Calculated properties

r²SCAN run on Ni-Rh-Pt compound Ni₂Rh₅Pt in I4/mmm, tetragonal finished: mean Bader charge (Ni) = 0.33 e, mean Bader charge (Rh) = -0.05 e, mean Bader charge (Pt) = -0.42 e
r²SCAN run on zirconium nickel palladium arsenide (Zr₃NiPd₃As₄) in Pm, monoclinic finished: mean Bader charge (Zr) = 1.66 e, mean Bader charge (Ni) = -0.08 e, mean Bader charge (Pd) = -0.51 e, mean Bader charge (As) = -0.84 e
r²SCAN run on lanthanum cobalt tin antimonide (LaCo₂SnSb) in P4/nmm, tetragonal finished: mean Bader charge (La) = 1.52 e, mean Bader charge (Co) = -0.43 e, mean Bader charge (Sn) = -0.11 e, mean Bader charge (Sb) = -0.56 e
r²SCAN run on Ta4CuGaC2 in P-6m2 finished: mean Bader charge (Ta) = 1.40 e, mean Bader charge (Cu) = -0.86 e, mean Bader charge (Ga) = -0.68 e, mean Bader charge (C) = -2.02 e
r²SCAN run on Nb4W5 in I4/mmm finished: mean Bader charge (Nb) = 0.45 e, mean Bader charge (W) = -0.36 e
r²SCAN run on Ca₅Si₂N₆ in C2/c, monoclinic finished: mean Bader charge (Ca) = 1.47 e, mean Bader charge (Si) = 3.09 e, mean Bader charge (N) = -2.26 e
r²SCAN run on Ba-Zn-Al compound Ba₃Zn₃Al in C2/m, monoclinic finished: mean Bader charge (Ba) = 1.05 e, mean Bader charge (Zn) = -1.00 e, mean Bader charge (Al) = -0.14 e
r²SCAN run on hafnium zinc germanide (Hf₄ZnGe) in P4/mcc, tetragonal finished: mean Bader charge (Hf) = 0.75 e, mean Bader charge (Zn) = -1.38 e, mean Bader charge (Ge) = -1.61 e
r²SCAN run on yttrium ruthenium zinc boride (Y₂Ru₅ZnB₂) in P4/mbm, tetragonal finished: mean Bader charge (Y) = 1.61 e, mean Bader charge (Ru) = -0.50 e, mean Bader charge (Zn) = 0.04 e, mean Bader charge (B) = -0.38 e
r²SCAN run on Zr5Al3P in P63/mcm finished: mean Bader charge (Zr) = 1.11 e, mean Bader charge (Al) = -1.29 e, mean Bader charge (P) = -1.66 e
r2SCAN+rVV10 run on La3IrSe2 in Fddd finished: mean Bader charge (La) = 1.57 e, mean Bader charge (Ir) = -1.99 e, mean Bader charge (Se) = -1.37 e
r2SCAN+U run on copper manganese americium oxide (CuMnAm₂O₆) in P2₁/c, monoclinic finished: mean Bader charge (Cu) = 1.14 e, mean Bader charge (Mn) = 1.93 e, mean Bader charge (Am) = 2.15 e, mean Bader charge (O) = -1.23 e
r2SCAN+rVV10 run on C₉H₁₃Cl₂N₃O₄PtS in P-1, triclinic finished: mean Bader charge (N) = -0.54 e, mean Bader charge (H) = 0.21 e, mean Bader charge (Pt) = 0.60 e, mean Bader charge (C) = 0.12 e, mean Bader charge (O) = -0.78 e, mean Bader charge (S) = 1.40 e
r²SCAN run on Y-Zn-Al compound Y₆Zn₅Al in Cmmm, orthorhombic finished: mean Bader charge (Y) = 1.47 e, mean Bader charge (Zn) = -1.44 e, mean Bader charge (Al) = -1.59 e
r²SCAN run on Fe₄SrAs₁₂ skutterudite finished: mean Bader charge (Sr) = 1.39 e, mean Bader charge (Fe) = 0.30 e, mean Bader charge (As) = -0.22 e
r²SCAN run on Cu-Au-Ga compound Cu₄Au₃Ga₄ in P1, triclinic finished: mean Bader charge (Cu) = 0.13 e, mean Bader charge (Au) = -0.66 e, mean Bader charge (Ga) = 0.36 e
r²SCAN run on calcium yttrium iridium germanide (CaYIr₂Ge₄) in Immm, orthorhombic finished: mean Bader charge (Ca) = 1.34 e, mean Bader charge (Y) = 1.81 e, mean Bader charge (Ir) = -1.36 e, mean Bader charge (Ge) = -0.11 e
r²SCAN run on ordered MgHf₀.₅Zr₀.₅Rh₂ in P4/mmm, tetragonal finished: mean Bader charge (Mg) = 1.58 e, mean Bader charge (Hf) = 1.66 e, mean Bader charge (Zr) = 1.65 e, mean Bader charge (Rh) = -1.62 e
r²SCAN run on LaFeAl3 in Pm-3m finished: mean Bader charge (La) = 1.16 e, mean Bader charge (Fe) = -4.14 e, mean Bader charge (Al) = 0.99 e
r²SCAN run on Sr-Pt-Zn compound Sr₂PtZn₆ in P-3m1, trigonal finished: mean Bader charge (Sr) = 1.33 e, mean Bader charge (Pt) = -1.44 e, mean Bader charge (Zn) = -0.20 e
r²SCAN run on lanthanum gold germanide (LaAu₅Ge₂) in Immm, orthorhombic finished: mean Bader charge (La) = 1.75 e, mean Bader charge (Au) = -0.47 e, mean Bader charge (Ge) = 0.29 e
r2SCAN+U run on cesium zinc vanadium fluoride (Cs₂ZnV₃F₁₂) in R-3m, rhombohedral finished: mean Bader charge (Cs) = 0.95 e, mean Bader charge (Zn) = 1.54 e, mean Bader charge (V) = 1.98 e, mean Bader charge (F) = -0.78 e
r²SCAN run on Sr-Cu-Zn-Al compound Sr₂Cu₃ZnAl₄ in P-4m2, tetragonal finished: mean Bader charge (Sr) = 1.34 e, mean Bader charge (Cu) = -1.60 e, mean Bader charge (Zn) = -1.01 e, mean Bader charge (Al) = 0.78 e
r2SCAN+rVV10 run on potassium lead neptunium sulfide (K₂PbNp₃S₈) in R3m, rhombohedral finished: mean Bader charge (K) = 0.83 e, mean Bader charge (Pb) = 1.06 e, mean Bader charge (Np) = 2.06 e, mean Bader charge (S) = -1.11 e
r2SCAN+rVV10 run on potassium rhodium chloride (K₃RhCl₆) in P2₁/c, monoclinic finished: mean Bader charge (K) = 0.86 e, mean Bader charge (Rh) = 1.03 e, mean Bader charge (Cl) = -0.60 e
r²SCAN run on Ti5Co4Au in P4/mmm finished: mean Bader charge (Ti) = 1.31 e, mean Bader charge (Co) = -1.32 e, mean Bader charge (Au) = -1.26 e
r2SCAN+rVV10 run on Li2PbThBr8 in P-1 finished: mean Bader charge (Li) = 0.90 e, mean Bader charge (Pb) = 1.22 e, mean Bader charge (Th) = 2.46 e, mean Bader charge (Br) = -0.68 e
r²SCAN run on Hf-Pt-Zn-In compound HfPt₄Zn₂In in P4/mmm, tetragonal finished: mean Bader charge (Hf) = 1.92 e, mean Bader charge (Pt) = -0.99 e, mean Bader charge (Zn) = 0.54 e, mean Bader charge (In) = 0.96 e
r2SCAN+rVV10 run on C9H13N3O5 in P21 finished: mean Bader charge (C) = 0.55 e, mean Bader charge (H) = 0.19 e, mean Bader charge (O) = -1.16 e, mean Bader charge (N) = -0.55 e
r²SCAN run on La2AuSn8 in P4/mmm finished: mean Bader charge (La) = 1.34 e, mean Bader charge (Au) = -0.84 e, mean Bader charge (Sn) = -0.23 e
r²SCAN run on V-Mn-Ru-Al compound VMnRuAl in P4mm, tetragonal finished: mean Bader charge (V) = 0.86 e, mean Bader charge (Mn) = -0.37 e, mean Bader charge (Ru) = -1.96 e, mean Bader charge (Al) = 1.46 e
r2SCAN+U run on bismuth chromium tin oxide (BiCrSnO₆) in P4₂nm, tetragonal finished: mean Bader charge (Bi) = 2.65 e, mean Bader charge (Cr) = 1.95 e, mean Bader charge (Sn) = 2.61 e, mean Bader charge (O) = -1.20 e